- ordered Hf0.5Zr0.5O2 (Pc, #7), nearest-neighbor Ga_Hf–La_Hf pair, polar orthorhombic phase, Hf and Zr in alternate (001) planes, charge -1, spin 1/2, about C1 symmetry, nucleus: La with 8 O at 2.31 to 2.93 Å, part of the defect, 4.48 Å from the atom with the most spin: HSE (remark: this charge is never the stable one; the isotropic part lacks core polarization) eigenvalue of the ¹³⁹La hyperfine interaction tensor with the smallest absolute value 57.6 MHz, lanthanum-139 principal hyperfine constant A_2 (second largest in magnitude) 58.1 MHz, largest-magnitude principal value of the ¹³⁹La hyperfine tensor 129 MHz
- hexagonal La2O3 (P-3m1), Si on La's site next to interstitial H, charge +1, spin 1/2, about C1 symmetry, nucleus: La with 7 O at 2.33 to 2.80 Å and 1 H at 2.79 Å, with the most spin: HSE (remark: hardly checked against measurements for such a metal; this charge is never the stable one; probably depends on the cell's size; the orbital term is left out, and may be large; the isotropic part lacks core polarization) eigenvalue of the ¹³⁹La hyperfine interaction tensor with the smallest absolute value 49.2 MHz, lanthanum-139 principal hyperfine constant A_2 (second largest in magnitude) 51.0 MHz, largest-magnitude principal value of the ¹³⁹La hyperfine tensor 87.6 MHz